Ni on Si's site at the C core of the basal 90° Shockley partial in SiC (P63mc) (4H polytype, Burgers vector 1/3⟨1-100⟩, line along ⟨11-20⟩, glide plane (0001), core structure: glide set, with the single-period reconstruction, one defect per 12.3 Å of line) was studied in r2SCAN meta-GGA (remark: not checked against measurements), where its ε(0/-1) − E_VBM,bulk at the core equals 1.49 eV, its ε(-1/-2) − E_VBM,bulk at the core equals 2.04 eV, its charge transition level ε(+1/0) in the bulk, relative to the VBM equals 0.33 eV, its charge transition level ε(0/-1) in the bulk, relative to the VBM equals 0.77 eV and its charge transition level ε(-1/-2) in the bulk, relative to the VBM equals 2.13 eV. a slab model of the tetragonal ZrO2 (101) surface (P42/nmc, free-standing, 5 cation layers) (indexed on a 3.6 × 3.6 × 5.2 Å cell, with 4 × (O replaced by 2 F) on each face per 45 Å² cell) was studied in r2SCAN+rVV10 (remark: not checked against measurements; it may have no barrier to the lower form; only metastable), where its modulus of the in-plane polar displacement uIP (cations relative to anions, slab centre) equals 0.057 angstrom. Within HSE06 on r2SCAN geometries, an O atom (bonded to 1 Ga and 2 Zn; 3.96 Å from the defect) at an O vacancy holding one H (charge +1; as H on metal; the missing O was bonded to 3 Ga; nearest metals Ga at 1.9 Å, Ga at 2.4 Å, Ga at 2.8 Å, Zn at 2.9 Å and Zn at 3.4 Å) in amorphous Ga-Zn oxide (Ga:Zn = 1:1) (remark: such values missed their lab check; a learned potential made the glass) is found to have a C_Q(¹⁷O) of 5.28 MHz. An In atom (neighbours O at 2.06, 2.13, 2.13, 2.14 and 2.19 Å; nearest metal In at 3.13 Å; 2.26 Å from the defect) at an O vacancy (charge +2; the missing O was bonded to 2 In and 1 Ga; nearest metals Ga at 2.1 Å, In at 2.2 Å, In at 2.3 Å, In at 3.2 Å and Zn at 3.3 Å) in amorphous In-Ga-Zn-O (In:Ga:Zn = 3:1:1) was studied in LAK ΔSCF on r2SCAN geometries (remark: not checked against measurements; a learned potential made the glass; includes a lasting rearrangement of the glass; without the cell's charged background, about 0.2 eV higher per unit of positive charge), where its ΔEB(In 3d) with respect to the pristine-film In average equals 0.11 eV. An O atom (neighbours Zn at 1.87 Å (which has 3 O), Zn at 1.89 Å (4 O), Zn at 1.89 Å (4 O), Zn at 2.20 Å (5 O); 3.66 Å from the defect) at an O vacancy (charge +2; the missing O was bonded to 4 Zn; nearest metals Zn at 2.3 Å, Zn at 2.4 Å, Zn at 2.6 Å, Zn at 3.3 Å and Zn at 3.4 Å) in amorphous gallium zinc oxide with an atomic Ga:Zn ratio of 1:5 (1 eV broadening, energy scale calibrated to ZnO's measured peak) was studied in r2SCAN with a full core hole (remark: not checked against measurements; a learned potential made the glass), where its O K-edge absorption intensity at the top of peak 1 of 4 (as a cross section) equals 0.98 Mb, its O K-edge XANES peak height (absolute cross section, 2nd of 4 peaks) equals 0.81 Mb, its O K-edge XAS peak height (absolute cross section, 3rd of 4 peaks) equals 0.62 Mb and its O K-edge absorption cross section at the 4th of 4 peaks equals 0.49 Mb. Within HSE06 ΔSCF, an Al atom (bonded to 3 O at 1.72 to 1.80 Å and 1 Al at 2.75 Å; 1.6 Å from the defect's centre; 0.4 Å into the amorphous Al2O3 from the interface) at an O vacancy (charge 0; 1.2 Å into the amorphous Al2O3 from the interface) in a stack of a-Al2O3 on a-In3GaZn2O8 (remark: atoms' shifts narrowly missed their lab check; one small model of the interface; the frozen core made Al's shifts 12% off in test molecules) is found to have an Al 2p core-level shift relative to the same atom in the defect-free structure of -0.52 eV. gaseous Cu(cod)Cl (cod: 1,5-cyclooctadiene) was studied in ωB97X-D3(BJ), where its net dipole moment equals 7.66 D. Within LAK on r2SCAN geometries, a Ga atom (bonded to 4 O; 2.52 Å from the defect) at an O vacancy (charge +2; the missing O was bonded to 2 Ga and 2 Zn; nearest metals Zn at 2.1 Å, Ga at 2.5 Å, Zn at 2.5 Å, Ga at 3.3 Å and Ga at 3.3 Å) in amorphous In-Ga-Zn-O (In:Ga:Zn = 1:3:6) (remark: such values missed their lab check; a learned potential made the glass; includes a lasting rearrangement of the glass) is found to have a ⁷¹Ga quadrupole coupling C_Q (eQV_zz/h) of 27.6 MHz. Within rev-vdW-DF2, MoO(OH)Cl2* dissociation to MoO2Cl2* and H* on Mo/Si-terminated t-MoSi2(110) (remark: this method missed its lab check) is found to have an Ea from the adsorbed reactant of 0.82 eV. Within transition-state theory on r2SCAN+rVV10, the reaction Si-H* + GaMe3 → Si-Me* + GaHMe2 (ligand's swap with surface hydrogen) on Si(100)-(2×1), with one H on each dimer atom (1.18 nm² cell) (remark: not checked against measurements) is found to have a log10 of the reaction rate per free site (s⁻¹) from the gas phase at 1 Torr and 100 °C of -9.7, a log10 of the reaction rate per free site (s⁻¹) from the gas phase at 1 Torr and 200 °C of -7.6, a log10 of the reaction rate per free site (s⁻¹) from the gas phase at 1 Torr and 300 °C of -6.3, a log10 of the reaction rate per free site (s⁻¹) from the gas phase at 1 Torr and 400 °C of -5.3, a common logarithm of the rate coefficient in s⁻¹ for reaction from the adsorbed state at T = 100 °C of -3.8 and a common logarithm of the rate coefficient in s⁻¹ for reaction from the adsorbed state at T = 200 °C of -0.6. Within harmonic transition-state theory on RPBE//rev-vdW-DF2, the reaction Rh(C2H4)2(acac)* → Rh(C2H4)(acac)* + C2H4* on Rh(111) precovered with 15.9 Zn per nm² (1.57 nm² cell, acac: acetylacetonate) (remark: may be too fast, as any rise to the separated fragments isn't counted) is found to have a log10 of the reaction probability per incident gas molecule at 300 °C of -19.1. Within DD-PBE0 on HSE06 geometries, F on O's site next to Ti on Hf's site in HfO2 (Pca21) (charge 0, spin 1/2, on the O site with 3 Hf at a mean 2.10 Å, about C1 symmetry, nucleus: O with 1 Ti at 2.09 Å and 3 Hf at 2.11 to 2.21 Å, 2.09 Å from the atom with the most spin) (remark: the electron may be partly the host's own) is found to have an a_iso(¹⁷O) of 2.48 MHz, a ¹⁷O anisotropic hfi parameter (A∥ − a)/2 of -1.39 MHz, a quadrupolar coupling constant χ of oxygen-17 of -1.23 MHz and a Voronoi atomic spin population ρ of 0.004 electrons.